Simulation summary

Compound, Symmetry, Case, Functional, Mean outward shift of the defect site's first shell of neighbours [Å], Largest shift of a host atom [Å]
Al₃In₂As₄Sb, No. 160, "neutral In vacancy (VIn) (next to 3 As and 1 Sb), 30 atoms per supercell", GGA-PBEsol, -0.405, 0.482
In₅PAs₃Sb, No. 8, "neutral antisite Sb on the As sublattice (SbAs) (site 1 of 3), 30 atoms per supercell", r2SCAN meta-GGA, 0.134, 0.157